Q: What does PBEsol give for a superlattice of alternating (001) layers of rock-salt MgO and BeO (3 and 1 cation planes in turn, stress-free) (remark: not checked against measurements)?
A: The energy relative to 0.75 rock-salt MgO + 0.25 wurtzite BeO is 287.3 meV per formula unit.

Task: estimate the r2SCAN+rVV10 result for Be-doped rock-salt MgO (4 Be replacing Mg in 16 formula units) (lowest arrangement found, stress-free) (remark: not checked against measurements).
Answer: energy relative to 0.75 rock-salt MgO + 0.25 wurtzite BeO 250.1 meV per formula unit